Simulation summary

r²SCAN+rVV10 run on perovskite-type LaAlO3, R-3c film in (111) orientation, strained +2% along both in-plane directions, a ≤ b ≤ c in the pseudocubic basis (remark: not checked against measurements) finished: lattice parameter a = 3.819 angstrom, length of lattice vector b = 3.819 angstrom, c lattice parameter = 3.819 angstrom, V/f.u. = 55.67 Å³, average M–X–M angle between connected octahedra = 168.2 deg, max. cell-angle deviation from 90° = 1.1 deg